Calculated properties

- amorphous-phase Ga2O3, Ga atom (bonded to 5 O at 1.81 to 2.25 Å), defect-free, melt-quenched sample 1: LAK on r2SCAN geometries (remark: such values missed their lab check; a learned potential made the glass) quadrupole coupling C_Q of ⁷¹Ga 22.0 MHz